Computed values

Compound, System, Method, Remark, Result
(111)-oriented TiN with one NH on every N site of the next growth layer, "I atom (no bond to the surface; accepting 3 H bonds from N; one of 2 alike) of reacted SiH2I2 (split into SiH2 (on N) and 2 × I (with no bond to the surface)), adsorbed at an areal density of 1.08/nm²", PBEsol ΔSCF on r²SCAN+rVV10 geometries, "not checked against measurements; an idealized termination; other products may be lower; a charge-transfer final state, so the main line may lie higher", I 3d5/2 binding energy shift relative to I bonded to Si in gas-phase SiH2I2 (work function of the adsorbate-free surface added) -6.21 eV
amorphous InGaZnO_x (In/Ga/Zn molar ratio 1/3/2), "O atom (bonded to 2 Ga and 2 Zn; 3.01 Å from the defect) at an O vacancy (charge 0; the missing O was bonded to 2 Ga and 1 Zn; nearest metals Ga at 1.5 Å, Ga at 1.6 Å, Zn at 1.9 Å, Ga at 3.5 Å and Zn at 3.5 Å)", LAK on r²SCAN geometries, "such values missed their lab check; a learned potential made the glass; the sign means little, as η is near 1", ¹⁷O C_Q -2.30 MHz
Ge(111) with a single hydrogen atom chemisorbed on each first-layer germanium atom, "etch step (*Ge)SiI3 + HCl(g) → *GeH + SiI3Cl(g) (HCl breaking the last Si-Ge back bond), cell area 1.25 nm²", r²SCAN+rVV10, "its k-points omit Γ, so the gap may be too wide", "slab valence band maximum (VBM) including surface states, relative to vacuum, before reaction -4.91 eV; energy of the lowest unoccupied state of the initial slab, referenced to vacuum -3.42 eV; slab HOMO energy vs. vacuum after reaction, with any gas-phase product removed -4.69 eV"
In-for-Cu substitution at the (112)[1-10] symmetric tilt grain boundary in the θ phase CuAl2, "solute swapped for a Cu atom 1.5 Å from the plane of the boundary, one per 0.83 nm² of boundary area", r2SCAN, not checked against measurements, energy change on moving the solute from a substitutional site in bulk CuAl2 to the segregation site -0.29 eV
dissociation of adsorbed N2O into adsorbed NO and N on C6H6-precovered Mo(110) (1.7 C6H6 per nm²), supercell area of 1.75 nm², optB88-vdW//rev-vdW-DF2, "the same calculation in rev-vdW-DF2 missed its lab check on clean surfaces' barriers; the barrier may be too high, as the path starts above the reactants' lowest state; the layer rearranges into a higher form than its reference, and a lower one may exist; a lower path, on which other bonds change too, may exist", "Ea of the reverse step, with the products adsorbed apart as the reference 2.95 eV; apparent activation barrier, referenced to the gas-phase reactant -2.27 eV"
amorphous Ga-Zn-O with Ga:Zn = 1:1, "O atom (bonded to 2 Ga and 2 Zn; to 2 Ga and 1 Zn without the defect; 3.88 Å from the defect) at interstitial H (charge -1; as H on metal; nearest metals Zn at 1.7 Å, Zn at 1.7 Å, Zn at 3.2 Å, Ga at 3.3 Å and Ga at 3.3 Å)", r2SCAN, "not checked against measurements; a learned potential made the glass; usually not the lowest form at this charge; without the cell's charged background, about 0.2 eV higher per unit of positive charge; with the core hole its sign may differ", "O 1s BE shift (initial state only) vs. mean O BE of the defect-free film -0.23 eV; O 1s binding energy shift without final-state effects, relative to the same atom in the absence of the defect 0.09 eV"
single P adatom on clean NiAl(110), -, rev-vdW-DF2, the same calculation in r2SCAN+rVV10 missed its lab check on barriers, minimum activation energy for surface diffusion by hopping 0.645 eV
β-Si3N4(0001) with 6.0 NH2 and 6.0 NH per nm², "etch step (*N)2(*NH)Sn(NH2) + HCl(g) → (*N)2(*NH)SnCl + NH3(g) (HCl replacing NH2; Sn in place of the reacting Si atom), 1.50 nm² cell", rev-vdW-DF2//r²SCAN+rVV10, not checked against measurements, reaction energy from separated reactants to separated products -0.98 eV; reaction energy before product desorption (relative to isolated reactants) -1.03 eV; E_des of the gaseous product 0.06 eV
t-Hf0.5Zr0.5O2:Ba (P42/nmc) with 6.25% Ba on the cation sublattice and 3.12% charge-compensating V_O on the O sublattice, "epitaxial constraint: polar phase (111), biaxial strain -2%, orientation of lowest energy for this phase, 1 SQS, Hf15Zr15Ba2O62", PBEsol, "the same calculation in r2SCAN+rVV10 missed its lab check; the tetragonal cell is distorted, and is tetragonal only on average", relative energy with respect to the ferroelectric Pca2_1 film -28.4 meV per formula unit
amorphous In-Ga-O with In:Ga = 1:5, "Ga atom (bonded to 4 O at 1.81 to 1.89 Å) (the higher in coupling of 2 such), undefected host, quenched structure no. 3", r²SCAN with semicore states, such values missed their lab check; a learned potential made the glass, ⁷¹Ga NMR quadrupolar coupling parameter C_Q -19.2 MHz
Ag cluster with 3 atoms on Rh(111), no chemical reaction with the support, RPBE, the same calculation in r2SCAN+rVV10 missed its lab check, energy difference between heaped or upright and flat-lying structures (former minus latter) 0.81 eV
amorphous HfO2 with 6.7 OH per nm², "S atom (bonded to 4 F) of intact adsorbed SF4, coverage 0.84 per nm²", PBEsol ΔSCF on r²SCAN+rVV10 geometries, "its lab check passed, but had no case like this; one small patch, and a learned potential made the glass; less sure, as electrons probably drifted into a level that the hole pulls down; functionals disagree widely", "S 2p3/2 binding energy (referenced to the vacuum level of the adsorbate-free surface, calibrated to one measured line) 174.46 eV"